Crystal, Space group, Method, Result
In3Al2GaS2Se4, #8, PBE+D3(BJ), ρ 4.569 g cm⁻³; mean distance to the closest neighbouring atom 2.494 Å; lattice parameter a 16.42 Å; unit-cell edge length b 3.819 Å; lattice constant c 11.98 Å; interaxial angle β in the conventional cell 124.9 °
Cr2MoWN4, #10, DFT-PBEsol, ρ 10.24 g cm⁻³; mean distance to the closest neighbouring atom 2.055 Å; average distance from Mo to its 6 nearest neighbors 2.155 Å; average distance from W to its 6 nearest neighbors 2.148 Å